We ran HSE06 on In3AlN4 (Pm) and found that its theoretical direct gap Eg,dir is 1.457 eV.

When half-Heusler PtTiGe (F-43m) (at a pressure of 6 GPa) is calculated with evGW0@r²SCAN, the theoretical direct gap Eg,dir is 2.413 eV.

We ran evGW@r²SCAN on monoclinic Zn2GeSeS3 (Cm) and found that its theoretical direct gap Eg,dir is 4.078 eV.

When Cd2Pb2SeS3 (C2) is calculated with TASK, the theoretical direct gap Eg,dir is 2.346 eV.

We ran mBJ on monoclinic In2ScYN4 (Cm) and found that its theoretical direct gap Eg,dir is 2.331 eV.

We ran LDA (VWN) on tetragonal TlMgRbF4 (I4mm) and found that its theoretical direct gap Eg,dir is 4.075 eV.

We ran DD-r²SCANH on rhombohedral ordered K0.5Li0.5F (R-3m) and found that its theoretical direct gap Eg,dir is 11.88 eV.

When monoclinic NbSe2Cl2 (C2/m) is calculated with r²SCAN+rVV10, the theoretical direct gap Eg,dir is 0.923 eV.

We ran TASK on rhombohedral HgCaI2 (R-3m) and found that its theoretical direct gap Eg,dir is 4.908 eV.

We ran SCAN on monoclinic AlGa3N3Sb (Cm) (in the unit cell of In3AlN3Sb) (remark: doubtful: the gap is so narrow that the bands may be crossed or inverted) and found that its theoretical direct gap Eg,dir is 0.352 eV.

When orthorhombic Ca2RbCl5 (Immm) (at a pressure of 3 GPa) is calculated with ωB97X, the theoretical direct gap Eg,dir is 11.42 eV.

We ran vdW-DF2 on HgInBr (F-43m) (on the lattice of HgInI) and found that its theoretical direct gap Eg,dir is 2.344 eV.

When triclinic AlGaZnSeTe3 (P1) (in the unit cell of ZnInAlSeTe3) is calculated with r²SCAN+SOC, the theoretical direct gap Eg,dir is 1.601 eV.

We ran r²SCAN on HgBe3Te4 (Amm2) and found that its theoretical direct gap Eg,dir is 1.220 eV.

When Sn3GeS2Se6 (P3m1) is calculated with r²SCAN, the theoretical direct gap Eg,dir is 0.694 eV.

We ran evGW0@r²SCAN on Cd2HgMgTe4 (Pmm2) and found that its theoretical direct gap Eg,dir is 1.626 eV.

We ran HSE06 on rhombohedral ordered BeCdS1.5Te0.5 (R3m) and found that its theoretical direct gap Eg,dir is 1.954 eV.

When hexagonal InKO2 (P6_3/mmc) (-1% (11-20) biaxial strain) is calculated with HSE06, the theoretical direct gap Eg,dir is 3.872 eV, the ΔE vs. the undeformed cell is 1.766 meV per atom and the half-trace of the in-plane stress tensor (compression negative) is -1.978 GPa.

When monoclinic ordered MoSSe0.5Te0.5 (Cm) is calculated with r²SCAN+D3(BJ), the theoretical direct gap Eg,dir is 1.431 eV.

We ran PBEsol on orthorhombic SrZrO3 (strontium zirconate) (Pnma) (-1% (001) biaxial strain) and found that its theoretical direct gap Eg,dir is 3.779 eV.

When tetragonal ordered Mg0.5Cd0.5SiAs2 (I-4) (uniaxial [110] strain of -1.2%) is calculated with HSE06, the theoretical direct gap Eg,dir is 1.947 eV.

When tetragonal Zn4RbP2As (P4/mmm) is calculated with LDA (remark: doubtful: the gap is so narrow that the bands may be crossed or inverted), the theoretical direct gap Eg,dir is 0.020 eV.

We ran HSEsol on Mg2Cd3S4Se (Imm2) and found that its theoretical direct gap Eg,dir is 2.491 eV.

When rhombohedral ordered PbHf0.5Ti0.5O3 (R3) (in the unit cell of Pb2HfZrO6) is calculated with B3LYP, the theoretical direct gap Eg,dir is 4.146 eV.

When orthorhombic Be4CdS2Se3 (Imm2) (uniaxial [010] strain of +3%) is calculated with HSE06, the theoretical direct gap Eg,dir is 3.071 eV.

We ran r²SCAN+D3(BJ)-ATM on CsCaSbCl6 (P312) and found that its theoretical direct gap Eg,dir is 3.883 eV.

When hexagonal SrHSCl (P6_3mc) is calculated with HSE06, the theoretical direct gap Eg,dir is 5.176 eV.

We ran LDA on InGaP2 (P3m1) and found that its theoretical direct gap Eg,dir is 0.628 eV. In experiments on Ga0.5In0.5P (alloy, F-43m), the band gap is 1.98 eV.

When rhombohedral AlIn2Y2N5 (R-3m) is calculated with r²SCAN+rVV10, the theoretical direct gap Eg,dir is 2.083 eV.

We ran mTASK on tetragonal TaTi2LuO8 (I-4m2) and found that its theoretical direct gap Eg,dir is 3.781 eV.

We ran r²SCAN on monoclinic SnCdAu2S3Se (Cm) (in the unit cell of Ag2CdSnS3Se) and found that its theoretical direct gap Eg,dir is 0.845 eV.

When MgCd2Zn2O5 (R3m) (-1% biaxial strain in the (10-10) plane) is calculated with r²SCAN+rVV10, the theoretical direct gap Eg,dir is 0.624 eV.